Simulation summary

Calculations on SrSn$_{3}$(0001) surface [R-3m] (Sr-terminated, with 3 Sn beneath) with DFT-r2SCAN yield a surface energy σ of 0.3 J/m^2. Calculations on ErZnAl(10-12) surface [P6$_{3}$/mmc] (ZnAl-terminated, with 2 Er beneath) with DFT-r2SCAN yield a surface energy σ of 1.2 J/m^2. With DFT-r2SCAN, we obtain for a self-trapped hole in Hf3ZrO8 [P1] a self-trapping energy of 0.54 eV, a level position above the VBM of 1.57 eV, a lattice deformation energy of 1.03 eV and a migration barrier of 0.26 eV. With DFT-r2SCAN, we obtain for a neutral O vacancy in Er2Si2O7 [C2/m] (site 2c at 0 0 0.5, O-rich) a formation enthalpy of 6.0 eV. With DFT-r2SCAN, we obtain for GaAl$_{7}$O$_{12}$(01-12) surface [R-3] (terminated by a half-occupied layer of O, with 4 O and 4 Al beneath) a surface energy σ of 2.4 J/m^2. Calculations on the (101) surface of LuNi2Si2 [I4/mmm] (ending in half a plane of Lu over Ni) with DFT-r2SCAN yield a work function Φ of 3.6 eV. With r²SCAN+rVV10, we obtain for stannous iodide(201) surface [C2/m] (I-terminated, with I and Sn beneath) a mean in-plane tensile surface stress of 0.2 N/m. Calculations on F migration by the interstitial mechanism in TiO2 [I41/amd] (anatase, charge +1) with DFT-r2SCAN (remark: At the highest saddle the closed shell isn't the lowest electronic state) yield a migration barrier within the (0 0 1) plane of 2.72 eV and a 3D migration energy E$_{m}$ (upper bound) of 2.94 eV. With DFT-r2SCAN, we obtain for a random alloy of Ba$_{0.25}$Ca$_{0.75}$Zn$_{2}$Si$_{2}$ [I4/mmm] a mixing enthalpy of 9.1 meV atom⁻¹, an enthalpic interaction parameter of 0.241 eV per shared site, a density of 4.50 g cm⁻³ and an excess volume relative to Vegard's law of 0.2 %. Calculations on Nb on Mo's site in WMoS4 [Cmm2] (in the growth that favours it most) with r²SCAN+rVV10 with HSE06 band edges yield a ΔH$_{f}$ (E$_{F}$ = E$_{VBM}$ + E$_{g}$/2) of -0.43 eV. With DFT-HSE06, we obtain for the (10-11) surface of BaAgSb [P63/mmc] (ending in half a plane of Ba over Ag, from the bulk band edges) an ionization energy of 2.5 eV. With r²SCAN+rVV10, we obtain for BaSrAuAs(331) surface [F-43m] (terminated by a half-occupied layer of Au, with Ba beneath and, on the other side, terminated by a half-occupied layer of Au, with Sr beneath) an average surface energy of 0.72 J/m^2 and a mean tensile surface stress averaged over in-plane directions of 1.0 N/m. With r²SCAN with HSE06 band edges, we obtain for an aluminum substitutional in cubic diamond (carbon) (under the most favorable growth conditions for the defect) a formation energy E$_{f}$ of the defect with charge +1 for a Fermi level at the top of the valence band of 7.75 eV, a formation energy E$_{f}$ of the defect with charge 0 for a Fermi level at the top of the valence band of 8.20 eV and a formation energy E$_{f}$ of the defect with charge -1 for a Fermi level at the top of the valence band of 9.44 eV. With PBE0, we obtain for the sulfur–carbon complex (S$_\text{O}$–C$_\text{Si}$) in quartz (silicon(IV) oxide) [P3$_{2}$21] (remark: C_Si–S_O can rearrange into a lower defect) a binding energy E$_{b}$ (C$_\text{Si}^{×}$ + S$_\text{O}^{•}$ -> (C$_\text{Si}$–S$_\text{O}$)$^{•}$, energy released on pairing) of 1.37 eV and a binding energy E$_{b}$ (C$_\text{Si}^{×}$ + S$_\text{O}^{×}$ -> (C$_\text{Si}$–S$_\text{O}$)$^{×}$, energy released on pairing) of 0.91 eV. With DFT-HSE06, we obtain for chlorine on the oxygen site in calcium pyrotantalate [C2/m] (8j site at (0.23, 0.16, 0.21)) a (1+/0) charge transition level above the VBM of 4.43 eV, a (1+/0) charge transition level below the CBM of 1.82 eV, a (0/1-) charge transition level above the VBM of 5.50 eV and a (0/1-) charge transition level below the CBM of 0.75 eV. Calculations on Sr$_{2}$GaSi$_{3}$(001) surface [Pmm2] (Ga-terminated, with Si beneath and, on the other side, Sr-terminated, with Si, Si, Sr and Si beneath) with DFT-r2SCAN yield an average surface energy of 0.90 J/m^2 and a mean tensile surface stress averaged over in-plane directions of 1.4 N/m. Calculations on F on S's site in Cd3TeS2 [Fdd2] (site 8a at 0 0 0.64, in the growth that favours it most) with r²SCAN+rVV10 with HSE06 band edges yield a formation energy E$_{f}$ of the defect with charge +1 for a Fermi level at the top of the valence band of -0.25 eV and a formation energy E$_{f}$ of the defect with charge -1 for a Fermi level at the top of the valence band of 2.71 eV. Calculations on Pd$_{7}$Se$_{4}$(100) surface [P2$_{1}$2$_{1}$2] (Pd-terminated, with Se beneath) with DFT-r2SCAN yield a work function Φ of 4.9 eV. Calculations on D023 Pd$_{3}$In(001) surface (terminated by 2 Pd, with PdIn beneath and, on the other side, PdIn-terminated, with 2 Pd beneath) with DFT-r2SCAN yield an average surface energy of 1.64 J/m^2 and a mean tensile surface stress averaged over in-plane directions of 2.2 N/m. With r²SCAN+rVV10, we obtain for the (001) surface of Rb2AgCl3 [Pnma] (ending in Rb over Cl, from the bulk band edges) an electron affinity of 1.9 eV. With r²SCAN with HSE06 band edges, we obtain for carbon on the oxygen site in divanadium pentoxide [Cc] (4a site, fractional coordinates 0.39, 0.24, 0.61, growth limit where the defect forms most readily) (remark: further charges may be stable) a formation energy E$_{f}$ of the defect with charge +4 for a Fermi level at the top of the valence band of -4.92 eV and a formation energy E$_{f}$ of the defect with charge +3 for a Fermi level at the top of the valence band of -2.73 eV. With DFT-r2SCAN, we obtain for a dilute Mg solute in C54 titanium digermanide (remark: it replaces Ge; with a chemical potential of 0.0 eV for the replaced atom) an enthalpy of solution from the pure element of 0.57 eV. With DFT-r2SCAN, we obtain for a dilute Zn solute in SnGe$_{7}$ [P-43m] (remark: it replaces Sn) a solution energy at the solubility limit of 0.71 eV and a volume change ΔV of -12.3 Å³ per solute atom. With DFT-HSE06, we obtain for disodium sulfate-V(001) surface (terminated by 2 O, with Na$_{2}$S beneath, from the bulk band edges) an ionization energy of 8.3 eV.